{"compound": "monoclinic Ca5Au2", "space_group": "C2/c", "method": "r2SCAN", "elastic constant (C46) [GPa]": -1.5}